YSeF [P-6m2]
functional: r2SCAN
lattice parameter a: 3.974 Å
cell length c: 4.008 Å

La-Ni-Al compound LaNi2Al3 [P6/mmm], strontium replacing lanthanum (Sr_La), substitution level 1/9
functional: r2SCAN
lattice parameter a: 5.389 Å
cell length c: 4.022 Å
mean dopant–neighbour distance over the 18 closest atoms: 3.281 Å
relative change in volume per atom: 0.184 %

BaCuAs [P213]
functional: HSE06
lattice parameter a: 6.751 Å
ρ: 5.955 g cm⁻³
mean nearest-neighbor separation: 2.719 Å
minimum interatomic distance: 2.455 Å

Y2ScNiCu2Al3 [Amm2], Pd substituting for Cu, 1 in 8
functional: r2SCAN
lattice parameter a: 3.973 Å
b lattice parameter: 11.93 Å
cell length c: 6.851 Å
mean dopant–neighbour distance over the 9 closest atoms: 2.833 Å
relative change in volume per atom: 0.352 %

At3 La1, atomically thin sheet
functional: r2SCAN
lattice parameter a: 4.512 Å
b lattice parameter: 10.49 Å
thickness t measured between outermost atomic centres: 5.059 Å

Co3Al3Si (cobalt aluminum silicide) [R-3m], bismuth replacing silicon (Bi_Si), substitution level 1/4
functional: PBEsol
lattice parameter a: 7.940 Å
cell length c: 4.926 Å
mean dopant–neighbour distance over the 6 closest atoms: 2.572 Å
relative change in volume per atom: 3.928 %

TiNb12Al3 [Pmmm]
functional: r2SCAN
lattice parameter a: 5.191 Å
b lattice parameter: 5.212 Å
cell length c: 10.37 Å

Ni6In2SnSb (nickel indium tin antimonide) [P2]
functional: r2SCAN
lattice parameter a: 4.155 Å
b lattice parameter: 7.198 Å
cell length c: 5.141 Å

In2Al3PAs4 [I-4m2], Ge substituting for As (site 1 of 2), 1 in 12
functional: r2SCAN
lattice parameter a: 4.085 Å
cell length c: 29.35 Å
mean dopant–neighbour distance over the 4 closest atoms: 2.535 Å
relative change in volume per atom: 0.294 %

Au-In compound AuIn [P63/mmc], mercury replacing indium (Hg_In), substitution level 1/16
functional: r2SCAN
lattice parameter a: 4.321 Å
cell length c: 5.538 Å
mean dopant–neighbour distance over the 6 closest atoms: 2.903 Å
relative change in volume per atom: 0.109 %

Al3 As3 In1 Sb1 [R3m]
functional: HSE06
lattice parameter a: 4.176 Å
cell length c: 40.98 Å
ρ: 4.365 g cm⁻³
mean nearest-neighbor separation: 2.509 Å
minimum interatomic distance: 2.445 Å

Sc-Cu-Pb compound ScCuPb [P-62m]
functional: PBEsol
lattice parameter a: 6.800 Å
cell length c: 4.364 Å
ρ: 8.998 g cm⁻³
mean nearest-neighbor separation: 2.770 Å
average distance from Cu to its 12 nearest neighbors: 3.009 Å